First-principles data

| Crystal | Symmetry | Functional | Remark | Result |
|---|---|---|---|---|
| Zr3Cu4Si2 | P-62m | r2SCAN meta-GGA | metallic, and in good metals electrons carry most of the heat | electronic contribution to the thermal conductivity at 300 K (Wiedemann–Franz law) 9.7 W/(m K); K/G 1.79; compressional wave velocity 6.12 km s⁻¹; vt 3.46 km s⁻¹; mean sound velocity vm 3.85 km s⁻¹; θD 460 K; glass limit of κ_lat 1.2 W/(m K) |
| AlGa2Ti | I-4m2 | r2SCAN meta-GGA | metallic, and in good metals electrons carry most of the heat | electronic contribution to the thermal conductivity at 300 K (Wiedemann–Franz law) 67 W/(m K); K/G 1.29; compressional wave velocity 6.38 km s⁻¹; vt 3.94 km s⁻¹; mean sound velocity vm 4.35 km s⁻¹; θD 520 K; glass limit of κ_lat 1.3 W/(m K) |
| Pt3Sc4 | R-3m | r2SCAN meta-GGA | metallic, and in good metals electrons carry most of the heat | electronic contribution to the thermal conductivity at 300 K (Wiedemann–Franz law) 25 W/(m K); K/G 2.43; compressional wave velocity 4.50 km s⁻¹; vt 2.32 km s⁻¹; mean sound velocity vm 2.60 km s⁻¹; θD 287 K; glass limit of κ_lat 0.70 W/(m K) |
| LuAg2 | I4/mmm | r2SCAN meta-GGA | metallic, and in good metals electrons carry most of the heat | electronic contribution to the thermal conductivity at 300 K (Wiedemann–Franz law) 96 W/(m K); K/G 2.41; compressional wave velocity 3.64 km s⁻¹; vt 1.88 km s⁻¹; mean sound velocity vm 2.11 km s⁻¹; θD 231 K; glass limit of κ_lat 0.56 W/(m K) |
| Ti4CuZn | P4/mmm | r2SCAN meta-GGA | metallic, and in good metals electrons carry most of the heat | electronic contribution to the thermal conductivity at 300 K (Wiedemann–Franz law) 13 W/(m K); K/G 2.17; compressional wave velocity 6.04 km s⁻¹; vt 3.23 km s⁻¹; mean sound velocity vm 3.61 km s⁻¹; θD 429 K; glass limit of κ_lat 1.1 W/(m K) |
| AlNbPt2 | P4/mmm | r2SCAN meta-GGA | metallic, and in good metals electrons carry most of the heat | electronic contribution to the thermal conductivity at 300 K (Wiedemann–Franz law) 38 W/(m K); K/G 2.86; compressional wave velocity 4.90 km s⁻¹; vt 2.39 km s⁻¹; mean sound velocity vm 2.69 km s⁻¹; θD 323 K; glass limit of κ_lat 0.88 W/(m K) |
| InMg2Ru | Imm2 | r2SCAN meta-GGA | metallic, and in good metals electrons carry most of the heat | electronic contribution to the thermal conductivity at 300 K (Wiedemann–Franz law) 22 W/(m K); K/G 1.51; compressional wave velocity 5.15 km s⁻¹; vt 3.05 km s⁻¹; mean sound velocity vm 3.38 km s⁻¹; θD 387 K; glass limit of κ_lat 0.93 W/(m K) |
| ordered ZrAs0.5P0.5 | P63/mmc | r2SCAN meta-GGA | metallic, and in good metals electrons carry most of the heat | electronic contribution to the thermal conductivity (WF law, PBEsol, 300 K) 32 W/(m K); K/G 1.64; compressional wave velocity 6.31 km s⁻¹; vt 3.66 km s⁻¹; mean sound velocity vm 4.06 km s⁻¹; θD 449 K; glass limit of κ_lat 1.0 W/(m K) |